Computed values

- Cu2SnSiP4 [I-4]: MACE-MPA-0 (machine-learned potential) Voigt–Reuss–Hill shear modulus 24.08 GPa, E_VRH 64.76 GPa, elastic tensor component C11 85.19 GPa, elastic tensor component C12 59.78 GPa, elastic tensor component C13 58.87 GPa, elastic tensor component C33 102.5 GPa